DFT results

## SnZr3SeTe7 (Pm)
r²SCAN+D3(BJ) results
volume: 31 Å³ per atom

## InSbF6 (C2/m)
SevenNet-0 (machine-learned potential) results
formation energy: -2.4 eV per atom

## ZrNbVW (F-43m)
MACE-MPA-0 (machine-learned potential) results
volume: 17 Å³ per atom

## Rb2LiIrI5Br (Cm)
vdW-DF2 results
energy of mixing from Rb2LiIrBr6 and Rb2LiIrI6 in the P-3m1 structure: -3.036 meV/atom